RPBE ΔSCF on r²SCAN+rVV10 geometries run on bare Cu(111), surface Cu atom (bonded to 9 Cu, and to Si of the adsorbate; level with the adsorbate-free surface's top heavy atom; Cu-Cu 2.49 to 2.60 Å, Cu-adsorbate Si 2.27 Å) beside reacted SiH3Cl (split into ClH2Si (on Cu) and H (on Cu)), coverage 1.14 per nm² (remark: its lab check passed, but had no case like this; other products may be lower) finished: Cu 2p3/2 XPS peak position on a Fermi-referenced binding-energy scale calibrated with one measured line = 933.12 eV, ΔBE(Cu 2p3/2) vs. the substrate peak = 0.31 eV